DFT results

| Crystal | System | Theory | Remark | ¹¹⁵In quadrupolar coupling constant C_Q [MHz] |
|---|---|---|---|---|
| a-InGaZnO₄ (cooling rate 3 K/ps) | In atom (bonded to 6 O; 3.72 Å from the defect) at an O vacancy holding two H (charge 0; as two H on metals; the missing O was bonded to 2 In and 1 Ga; nearest metals Ga at 1.9 Å, In at 2.0 Å, In at 2.5 Å, Zn at 3.1 Å and Ga at 3.4 Å) | HSE06 on r2SCAN geometries | such values missed their lab check, which had only other elements; a learned potential made the glass | -249 |